Simulation summary

Q: What does HSE06 hybrid DFT give for BaIn<sub>4</sub>Ge<sub>2</sub> (space group P4<sub>2</sub>/mnm)?
A: The calculated bandgap energy is 0.0 eV.